- Al4TiO8 (space group No. 12), zinc dopant on an aluminum site (4-fold site), 1 out of 12: r2SCAN+rVV10 theoretical largest eigenvalue gap in the neighborhood of the Fermi level 2.769 eV, theoretical HOMO-LUMO gap 0.070 eV
- NdP5 (space group No. 11): N12 (remark: doubtful: the result may owe much to the strain of another method's geometry) electronic density of states near the Fermi level (within about 0.4 eV) 0.645 states/eV per atom
- Mg2Ag4Ga2OF13 (space group Pm), middle pair: DFT (PBEsol) M_tot per cell 2 Bohr magnetons, largest local spin magnetic moment μ_spin 0.393 Bohr magnetons, pair interaction energy (negative = attractive) -0.046 eV
- UCoAl (space group No. 189): DFT (PBEsol) electronic density of states near the Fermi level (within about 0.4 eV) 1.584 states/eV per atom, DOS spin polarization near E_F 36.42 %, largest local spin magnetic moment μ_spin 0.968 Bohr magnetons
- Ba2SeTe (space group No. 59), (010) face, film thickness 16.9 Å: HSE06 hybrid DFT IP 4.65 eV
- Hf2Ni2Sn (space group No. 136), (100) face, film thickness 10.5 Å: DFT (PBEsol) surface formation energy 2.12 J/m²
- PdCuZn2 (space group P4/mmm), neutral Cu-on-Zn antisite, 32-atom cell, from the pure elements: SevenNet-0 (machine-learned potential) defect formation enthalpy ΔH_f 0.36 eV
- In2Ga4Te5Se (space group No. 8): r2SCAN+D3(BJ) harmonic mean of the directional hole effective masses 0.359 m_0
- SrPd2In (space group P63/mmc), (11-20) surface, 9.2 Å film: r2SCAN+SOC (remark: doubtful) electronic density of states near the Fermi level (within about 0.2 eV) 0.396 states/eV per atom
- BeAg2SnS4 (space group I-4): r2SCAN meta-GGA harmonic mean of the directional hole effective masses 0.639 m_0
- TiRhCu2 (space group No. 139), (100) face, film thickness 3.6 Å: rVV10 (remark: doubtful: it includes the strain energy of another functional's geometry) surface formation energy 2.07 J/m²
- BaPtZn3 (space group No. 107), (100) face, film thickness 4.4 Å: DFT (PBEsol) (remark: doubtful: the cells may differ in a second way, such as a distortion that only some of them made, so their differences needn't come from the stated change) electronic density of states near the Fermi level (within about 0.2 eV) 0.534 states/eV per atom